compound & space group & method & density ρ [g cm⁻³] & formation energy with respect to competing phases [meV/atom] & cohesive energy (E_coh) [eV/atom] & DOS at the Fermi level [per eV per atom] \\
\hline
La4Bi2O & P4/nmm & r2SCAN+rVV10 & 7.90 & 53 & 5.19 & 0.80 \\